Simulation summary

Crystal	System	Functional	Remark	Bader charge on the reacting O atom in the transition state [e]	Bader charge on the reacting N atom in the transition state [e]
a-SiO2 (4.1 OH/nm²)	reaction O-[C3H9Si]* + SiH(NMe2)3 → O-SiH(NMe2)2* + [C3H9Si]NMe2 (SiH(NMe2)3 = tris(dimethylamino)silane) at a full inhibitor layer of (dimethylamino)trimethylsilane (bound by SiMe3(NMe2) + H* → SiC3H9* + C2H7N; 2.8 per nm²), slab cell with a surface area of 1.45 nm²	r²SCAN+rVV10	one patch of a glass that a learned potential made; the slab has a lower form	-1.63	-1.54